Calculated properties

Within B3LYP-D4/C-PCM with no outer waters, [Sr(C10H12N2O8)(H2O)3]²⁻(aq) (tricapped trigonal prismatic, singlet, ligand bound by 2 amine N and 4 carboxyl O; ligand, in any protonation state: ethylenediaminetetraacetate) is found to have a shortest distance from Sr to a coordinated carboxyl O atom of 2.567 Å, a maximum Sr–O(carboxyl) bond distance of 2.675 Å, a minimum Sr–N_amine distance of 2.767 Å, a longest ligand Sr–N(amino) bond distance of 2.778 Å, a distance from Sr to the nearest coordinated water oxygen of 2.642 Å and a maximum Sr–O(water) bond length of 2.805 Å.